Cs2HgSn3S8 in P2_12_12_1, orthorhombic by r2SCAN+rVV10 => mean Bader charge on cesium atoms 0.84 e, mean Bader charge on mercury atoms 0.53 e, mean Bader charge on tin atoms 1.57 e, mean Bader charge on sulfur atoms -0.86 e
BaInGa2Ge in Imm2, orthorhombic by r2SCAN => mean Bader charge on barium atoms 1.26 e, mean Bader charge on indium atoms 0.01 e, mean Bader charge on gallium atoms -0.25 e, mean Bader charge on germanium atoms -0.75 e
Mo2TeSe2S in P3m1, trigonal by r2SCAN+rVV10 => mean Bader charge on molybdenum atoms 1.02 e, mean Bader charge on tellurium atoms -0.27 e, mean Bader charge on selenium atoms -0.54 e, mean Bader charge on sulfur atoms -0.70 e
BaHg2F8 in I422, tetragonal by r2SCAN => mean Bader charge on barium atoms 1.77 e, mean Bader charge on mercury atoms 1.62 e, mean Bader charge on fluorine atoms -0.63 e
Rh2Ge in Pnma, orthorhombic by r2SCAN => mean Bader charge on rhodium atoms -0.26 e, mean Bader charge on germanium atoms 0.52 e
Tl2SeO4 in Pnma by r2SCAN => mean Bader charge on thallium atoms 0.84 e, mean Bader charge on selenium atoms 2.91 e, mean Bader charge on oxygen atoms -1.15 e
YbAu2In4 in P2_1/m, monoclinic by r2SCAN => mean Bader charge on ytterbium atoms 1.39 e, mean Bader charge on gold atoms -1.24 e, mean Bader charge on indium atoms 0.27 e
Ba2Ru2Ga5 in P4/mmm, tetragonal by r2SCAN => mean Bader charge on barium atoms 1.30 e, mean Bader charge on ruthenium atoms -1.08 e, mean Bader charge on gallium atoms -0.09 e
TiZn in P4/mmm by r2SCAN => mean Bader charge on titanium atoms 1.01 e, mean Bader charge on zinc atoms -1.01 e
SrPtIn2 in Cmcm, orthorhombic by r2SCAN => mean Bader charge on strontium atoms 1.37 e, mean Bader charge on platinum atoms -1.52 e, mean Bader charge on indium atoms 0.07 e
La2Au5Zn3 in Ibam, orthorhombic by r2SCAN => mean Bader charge on lanthanum atoms 1.69 e, mean Bader charge on gold atoms -0.87 e, mean Bader charge on zinc atoms 0.32 e
V6FeSi in Pm-3, cubic by r2SCAN => mean Bader charge on vanadium atoms 0.48 e, mean Bader charge on iron atoms -1.40 e, mean Bader charge on silicon atoms -1.49 e
RbGeIBr2 in P2_1/m, monoclinic by r2SCAN+rVV10 => mean Bader charge on rubidium atoms 0.85 e, mean Bader charge on germanium atoms 0.84 e, mean Bader charge on iodine atoms -0.50 e, mean Bader charge on bromine atoms -0.60 e
Rb4LiF6 in Cc, monoclinic by r2SCAN => mean Bader charge on rubidium atoms 0.90 e, mean Bader charge on lithium atoms 0.90 e, mean Bader charge on fluorine atoms -0.75 e
ZnBeSe2 in Pmn2_1, orthorhombic by r2SCAN => mean Bader charge on zinc atoms 0.82 e, mean Bader charge on beryllium atoms 1.64 e, mean Bader charge on selenium atoms -1.23 e
Y3Ge2Se in Immm, orthorhombic by r2SCAN => mean Bader charge on yttrium atoms 1.72 e, mean Bader charge on germanium atoms -1.85 e, mean Bader charge on selenium atoms -1.48 e
RbInVBr6 in P-31c, trigonal by r2SCAN+U+rVV10 => mean Bader charge on rubidium atoms 0.87 e, mean Bader charge on indium atoms 1.53 e, mean Bader charge on vanadium atoms 1.37 e, mean Bader charge on bromine atoms -0.63 e
CaO in Cmcm, orthorhombic by r2SCAN => mean Bader charge on calcium atoms 1.52 e, mean Bader charge on oxygen atoms -1.52 e
SrMo6S8 in R-3, rhombohedral by r2SCAN => mean Bader charge on strontium atoms 1.59 e, mean Bader charge on molybdenum atoms 1.03 e, mean Bader charge on sulfur atoms -0.97 e
BaCaAuSb in F-43m, cubic by r2SCAN+rVV10 => mean Bader charge on barium atoms 1.24 e, mean Bader charge on calcium atoms 1.44 e, mean Bader charge on gold atoms -1.08 e, mean Bader charge on antimony atoms -1.59 e
Pd2SnGe in P2_1/c, monoclinic by r2SCAN => mean Bader charge on palladium atoms -0.47 e, mean Bader charge on tin atoms 0.62 e, mean Bader charge on germanium atoms 0.32 e
Hf2TiFe3 in P4/mmm, tetragonal by r2SCAN => mean Bader charge on hafnium atoms 1.29 e, mean Bader charge on titanium atoms 1.29 e, mean Bader charge on iron atoms -1.29 e
ScRuGa2 in P2_1/m, monoclinic by r2SCAN => mean Bader charge on scandium atoms 1.56 e, mean Bader charge on ruthenium atoms -1.15 e, mean Bader charge on gallium atoms -0.20 e
Pd3Au2Ga8 in Cmmm, orthorhombic by r2SCAN => mean Bader charge on palladium atoms -0.68 e, mean Bader charge on gold atoms -1.04 e, mean Bader charge on gallium atoms 0.52 e
Cu2As in P4/nmm, tetragonal by r2SCAN => mean Bader charge on copper atoms 0.21 e, mean Bader charge on arsenic atoms -0.42 e
Ta6IrSb in Pm-3 by r2SCAN => mean Bader charge on tantalum atoms 0.56 e, mean Bader charge on iridium atoms -2.20 e, mean Bader charge on antimony atoms -1.18 e
RbKMnBr4 in P2_1/m, monoclinic by r2SCAN+U+rVV10 => mean Bader charge on rubidium atoms 0.86 e, mean Bader charge on potassium atoms 0.85 e, mean Bader charge on manganese atoms 1.27 e, mean Bader charge on bromine atoms -0.75 e
CaTe2O5 in P21/c by r2SCAN => mean Bader charge on calcium atoms 1.65 e, mean Bader charge on tellurium atoms 2.35 e, mean Bader charge on oxygen atoms -1.27 e
K6EuI8 in Fm-3m, cubic by r2SCAN+rVV10 => mean Bader charge on potassium atoms 0.83 e, mean Bader charge on europium atoms 1.47 e, mean Bader charge on iodine atoms -0.81 e
Ag2InGeSe4 in Pmn2_1, orthorhombic by r2SCAN+rVV10 => mean Bader charge on silver atoms 0.33 e, mean Bader charge on indium atoms 1.05 e, mean Bader charge on germanium atoms 0.88 e, mean Bader charge on selenium atoms -0.65 e
La6Zn5Ga in Cmmm, orthorhombic by r2SCAN => mean Bader charge on lanthanum atoms 1.13 e, mean Bader charge on zinc atoms -1.08 e, mean Bader charge on gallium atoms -1.39 e
FeMoO4 in P2_1/c, monoclinic by r2SCAN+U => mean Bader charge on iron atoms 1.57 e, mean Bader charge on molybdenum atoms 2.77 e, mean Bader charge on oxygen atoms -1.09 e